First-principles data

Ba2VS4 (P21/m), (001) surface, ending in Ba over S, from the bulk band edges by r2SCAN+rVV10 → ionization potential (IP) 2.9 eV
B2 YbRh(110) surface, YbRh-terminated, with YbRh beneath by r²SCAN → scalar surface stress ½ Tr f (positive if tensile) 1.7 N/m